Calculated properties

1. BaAgAsTe3 [P21/m]: r2SCAN+rVV10 mass density 6.37 g/cm^3
2. KCoO<sub>2</sub> [No. 122]: r2SCAN+U V<sub>zz</sub> at the K nucleus 1.31 ×10²¹ V/m², electric field gradient asymmetry η at the potassium nucleus 0.00, K quadrupolar coupling constant C<sub>Q</sub> (absolute value) 1.91 MHz, highest ν<sub>NQR</sub>(K) 0.953 MHz, V<sub>zz</sub> at the Co nucleus -13.3 ×10²¹ V/m², electric field gradient asymmetry η at the cobalt nucleus 0.00
3. C12H21F2NO3S [P21]: r2SCAN+rVV10 V/N 8.9 Å^3/atom
4. ferric fluoride [No. 191]: r2SCAN+U shifted to the HSE06 gap refractive index perpendicular to the c axis at 589 nm 1.51, index of refraction along c at a wavelength of 589 nm 1.52 [experiment: FeF3 (R-3c): refractive index 1.541 (at 589 nm, in the basal plane), refractive index 1.552 (at 589 nm, along c)]
5. Fe<sub>2</sub>Ni<sub>2</sub>Ga [No. 166]: DFT (r2SCAN) iron 3d density of states at the Fermi energy per eV per iron atom 0.75, nickel 3d density of states at the Fermi energy per eV per nickel atom 0.99, gallium 4s density of states at the Fermi energy per eV per gallium atom 0.048, gallium 4p density of states at the Fermi energy per eV per gallium atom 0.33
6. CaPdGe [No. 189]: DFT (r2SCAN) unscreened Drude plasma frequency ħω_p 4.06 eV, lowest principal unscreened plasma frequency 3.60 eV, lowest-energy plasmon 13.47 eV, plasmonic FOM (−Re ε/Im ε) at 633 nm 0.18, solar absorptance α<sub>s</sub> (opaque) 42 %, VLT (10 nm film) 31 %
7. FrLiZnSe<sub>2</sub> [No. 119]: r2SCAN with spin–orbit coupling SOC-induced split-off energy of the valence band 0.49 eV, valence-band spin splitting Δ<sub>v</sub> 0.00 meV, SOC-induced conduction-band spin splitting 0.00 meV, spin-splitting coefficient α<sub>CB</sub> 0.05 eV Å
8. Co7Ni5 [Pmm2]: DFT (r2SCAN) modulus of rigidity 92.0 GPa, Young's modulus 242 GPa, transverse contraction ratio 0.32, mass density 9.19 g/cm^3, B 218 GPa, elastic anisotropy index Aᵁ 2.0
9. AgZn<sub>2</sub>AlO<sub>4</sub> [No. 121]: r2SCAN shifted to the HSE06 gap static refractive index n(0) 1.93, electronic dielectric constant 3.72, real refractive index (589 nm) 2.01, long-wavelength Δn 0.029, double refraction for 589 nm light 0.019, threshold energy for direct absorption of 1 per micrometer 2.47 eV
10. La<sub>2</sub>Ag<sub>3</sub>Zn<sub>4</sub>Al [No. 115]: DFT (r2SCAN) V<sub>zz</sub> at the La nucleus 4.88 ×10²¹ V/m², electric field gradient asymmetry η at the lanthanum nucleus 0.49, La quadrupolar coupling constant C<sub>Q</sub> (absolute value) 24.3 MHz, highest ν<sub>NQR</sub>(La) 5.07 MHz, V<sub>zz</sub> at the Al nucleus -1.72 ×10²¹ V/m², electric field gradient asymmetry η at the aluminum nucleus 0.00
11. La2Ru3Al [P63/mmc]: DFT (r2SCAN) E<sub>f</sub> -0.31 eV/atom
12. ScRh2 [Fd-3m]: DFT (r2SCAN) imaginary part of the interband dielectric function at 3 eV 10, imaginary part of the interband dielectric function at 5 eV 8.2
13. Li<sub>2</sub>PmSmSe<sub>4</sub> [No. 10]: hybrid DFT (HSE06) (remark: 4f levels left out) calculated smallest direct band-gap energy E<sub>g</sub>,dir 2.16 eV
14. TaV<sub>5</sub>Ru<sub>6</sub> [No. 65]: DFT (r2SCAN) density of states at the Fermi level 1.02 per eV per atom
15. SbS<sub>8</sub>Cl<sub>3</sub> [No. 2]: r2SCAN+rVV10 ⟨V<sub>Bader</sub>⟩(Sb) 21.5 Å3, ⟨V<sub>Bader</sub>⟩(S) 24.9 Å3, ⟨V<sub>Bader</sub>⟩(Cl) 31.1 Å3
16. C2H8Cl2MnN4O2 [Iba2]: r2SCAN+rVV10 E<sub>f</sub> -0.77 eV/atom
17. C<sub>18</sub>H<sub>24</sub>CuN<sub>2</sub>O<sub>16</sub>S<sub>2</sub> [No. 2]: r2SCAN+rVV10 Cu quadrupolar coupling constant C<sub>Q</sub> (absolute value) 97.1 MHz, highest ν<sub>NQR</sub>(Cu) 48.5 MHz, V<sub>zz</sub> at the S nucleus 3.14 ×10²¹ V/m², electric field gradient asymmetry η at the sulfur nucleus 0.20, S quadrupolar coupling constant C<sub>Q</sub> (absolute value) 5.27 MHz, highest ν<sub>NQR</sub>(S) 2.65 MHz
18. NaLa5Se8 [I-4]: r2SCAN+rVV10 La 5d orbital occupancy per atom 1.8, La 4f orbital occupancy per atom 0.2, barycentre of the filled part of the La 4f band referenced to the valence band edge E<sub>v</sub> -1.19 eV, Se 4p orbital occupancy per atom 4.7, barycentre of the filled part of the Se 4p band referenced to the valence band edge E<sub>v</sub> -1.79 eV
19. Hf5Ga2Sb [I4/mcm]: DFT (r2SCAN) Hf 5d orbital occupancy per atom 3.1, centre of gravity of the occupied Hf 5d states with respect to the Fermi energy -1.71 eV, Ga 4s orbital occupancy per atom 1.1, centre of gravity of the occupied Ga 4s states with respect to the Fermi energy -6.74 eV, Ga 4p orbital occupancy per atom 2.4, centre of gravity of the occupied Ga 4p states with respect to the Fermi energy -2.45 eV
20. InAl2CrSe6 [C2/c]: DFT (r2SCAN) maximum sphere-projected spin moment 2.96 μB
21. La<sub>3</sub>PdSn<sub>3</sub> [No. 12]: DFT (r2SCAN) E<sub>f</sub> -0.93 eV/atom
22. CsBePO4 [Pnma]: hybrid DFT (HSE06) calculated electronic band gap 7.12 eV
23. NiPt<sub>6</sub>Si<sub>2</sub> [No. 12]: DFT (r2SCAN) imaginary part of the interband dielectric function at 3 eV 12, imaginary part of the interband dielectric function at 5 eV 7.6
24. BaFe2In9 [P6/mmm]: DFT (r2SCAN) elastic stiffness constant C<sub>11</sub> 84.9 GPa, elastic stiffness constant C<sub>12</sub> 43.8 GPa, elastic stiffness constant C<sub>13</sub> 26.0 GPa, elastic stiffness constant C<sub>33</sub> 76.2 GPa, elastic stiffness constant C<sub>44</sub> 33.3 GPa
25. Rh2InSi [Cmcm]: DFT (r2SCAN) mean Bader effective charge Q<sub>B</sub> of Rh -0.78 e, mean Bader effective charge Q<sub>B</sub> of In 0.69 e, mean Bader effective charge Q<sub>B</sub> of Si 0.86 e
26. AgCuTiS3 [P21/m]: hybrid DFT (HSE06) calculated electronic band gap 0.99 eV
27. Li4ZnH6 [Cc]: r2SCAN shifted to the HSE06 gap static refractive index n(0) 1.79, electronic dielectric constant 3.20, real refractive index (589 nm) 1.84, long-wavelength Δn 0.032, double refraction for 589 nm light 0.037, ν<sub>d</sub> 23
28. Na<sub>4</sub>OBr<sub>2</sub> [No. 139]: DFT (r2SCAN) CBM effective mass 0.35 mₑ
29. K<sub>4</sub>Pa<sub>3</sub>UO<sub>12</sub> [No. 229]: DFT (r2SCAN) K 3p orbital occupancy per atom 6.0, barycentre of the filled part of the K 3p band referenced to the valence band edge E<sub>v</sub> -13.82 eV, Pa 6d orbital occupancy per atom 1.6, barycentre of the filled part of the Pa 6d band referenced to the valence band edge E<sub>v</sub> -4.56 eV, Pa 5f orbital occupancy per atom 1.5, barycentre of the filled part of the Pa 5f band referenced to the valence band edge E<sub>v</sub> -3.39 eV
30. CsCdPuS<sub>3</sub> [No. 63]: r2SCAN+rVV10 Cs 5p orbital occupancy per atom 6.0, barycentre of the filled part of the Cs 5p band referenced to the valence band edge E<sub>v</sub> -8.97 eV, Cd 4d orbital occupancy per atom 10, barycentre of the filled part of the Cd 4d band referenced to the valence band edge E<sub>v</sub> -9.21 eV, Pu 6d orbital occupancy per atom 2.1, Pu 5f orbital occupancy per atom 5.3
31. Sb(TeO<sub>3</sub>)Cl [No. 62]: r2SCAN+rVV10 mean Bader effective charge Q<sub>B</sub> of Sb 2.00 e, mean Bader effective charge Q<sub>B</sub> of Te 2.42 e, mean Bader effective charge Q<sub>B</sub> of Cl -0.72 e, mean Bader effective charge Q<sub>B</sub> of O -1.23 e
32. C10H10ClN3O2S [P-1]: r2SCAN+rVV10 ⟨V<sub>Bader</sub>⟩(C) 9.2 Å3, ⟨V<sub>Bader</sub>⟩(H) 5.9 Å3, ⟨V<sub>Bader</sub>⟩(O) 16.5 Å3, ⟨V<sub>Bader</sub>⟩(N) 11.4 Å3, ⟨V<sub>Bader</sub>⟩(S) 24.9 Å3, ⟨V<sub>Bader</sub>⟩(Cl) 31.0 Å3